* layered hexagonal Al0.75Sc0.25N with Si donors on 6.25% of the cation sublattice and compensating metal-site vacancies on 2.08% of it, flat layers imposed, wz (0001) in-plane lattice, ε_∥ = +2%, 1 SQS, Al32Sc12Si3N48: r2SCAN (remark: not checked against measurements) energy difference from the wurtzite film, E − E_film(wurtzite) 180.3 meV per formula unit
* layered hexagonal (held flat) GaN with Zn on 8.33% of the cation sites and Hf on 8.33% of the cation sites, clamped to the wurtzite phase's (0001) plane at 0% biaxial strain, one quasi-random Ga40Zn4Hf4N48 cell: PBEsol (remark: not checked against measurements) energy difference from the wurtzite film, E − E_film(wurtzite) 428.3 meV per formula unit
* planar-constrained hexagonal h-AlN with 8.33% of the cations replaced by Mg and 8.33% by Zr, wz (0001) in-plane lattice, ε_∥ = +3%, 1 SQS, Al40Mg4Zr4N48: r²SCAN+rVV10 (remark: not checked against measurements) energy difference from the wurtzite film, E − E_film(wurtzite) 135.9 meV per formula unit
* planar-constrained hexagonal h-AlN with 16.7% of the cations replaced by Ca and 16.7% by Ti, wz (0001) in-plane lattice, ε_∥ = -3%, 1 SQS, Al32Ca8Ti8N48: r²SCAN+rVV10 (remark: not checked against measurements) energy difference from the wurtzite film, E − E_film(wurtzite) 546.7 meV per formula unit
* layered hexagonal (held flat) ZnO with Be on 25% of the cation sites, clamped to the wurtzite phase's (0001) plane at +3% biaxial strain, one quasi-random Zn36Be12O48 cell: HSE06 on r²SCAN+rVV10 geometries (remark: not checked against measurements) energy difference from the wurtzite film, E − E_film(wurtzite) 166.7 meV per formula unit